Computed values

Al2SbP (space group I-42d) by Boltzmann equation in r2SCAN -> coherence fraction κC/(κP + κC) at 300 K from r2SCAN BTE calculations 0.49 %, κph anisotropy ratio (max/min, 300 K, r2SCAN-BTE) 1.08, κ_lat along the lowest-conductivity axis (T = 300 K, BTE, r²SCAN) 29.73 W m-1 K-1, average phonon linewidth-to-frequency ratio at 300 K from the Boltzmann transport equation with r2SCAN 0.40 %, orientation-averaged phonon thermal conductivity at 300 K from r²SCAN Boltzmann transport calculations 31.29 W m-1 K-1
CaNb2O4 (space group Pbcm), temperature: 300, mass of: Ca, mass: 137.0 by Boltzmann equation in r2SCAN, with Ca's mass set to 137 -> off-diagonal share of the phonon thermal conductivity at 300 K from r2SCAN Boltzmann transport with one atomic species assigned a different mass 1.15 %, four-phonon contribution to the total scattering rate of heat-carrying phonons at 300 K with one element's mass modified (BTE, r2SCAN) 2.9 %, phonon mean free path at 50% cumulative lattice thermal conductivity at 300 K (BTE, r2SCAN, one element's mass changed) 36.6 nm, κL along a at 300 K (BTE, r2SCAN, one element's mass modified) 30.16 W m-1 K-1, κl,b (300 K, BTE, r2SCAN, mass substitution on one element) 7.99 W m-1 K-1, c-axis lattice thermal conductivity at 300 K from the Boltzmann transport equation in r2SCAN with the atomic mass of one element altered 28.79 W m-1 K-1
Cr3Si-type Nb3Sb by r²SCAN -> width of the spectral range with hyperbolic behavior 0.00 eV, chroma C* 3, L* 80, a* (redness/greenness) -3, b* (yellowness/blueness) 1, lowest principal plasma energy 2.43 eV
ZnBeTe2 (space group I-42d), temperature: 300 by Boltzmann equation in r2SCAN -> r²SCAN-calculated mean κph at 300 K 15.89 W m-1 K-1, κ_lat along the lowest-conductivity axis (T = 300 K, BTE, r²SCAN) 15.11 W m-1 K-1, κph anisotropy ratio (max/min, 300 K, r2SCAN-BTE) 1.08, average phonon linewidth-to-frequency ratio at 300 K from the Boltzmann transport equation with r2SCAN 0.52 %, coherence fraction κC/(κP + κC) at 300 K from r2SCAN BTE calculations 0.92 %